DFT results

wurtzite ZnO (P63mc), Mg on Zn's site next to a vacancy of Zn, charge 0, spin 1, about C1 symmetry, nucleus: Zn with 4 O at 1.93 to 2.01 Å, 3.97 Å from the atom with the most spin by r2SCAN on HSE06 geometries (remark: the isotropic part lacks core polarization) → isotropic ⁶⁷Zn hyperfine coupling a -9.75 MHz, axial ⁶⁷Zn hyperfine coupling b (A∥ = a + 2b) 1.26 MHz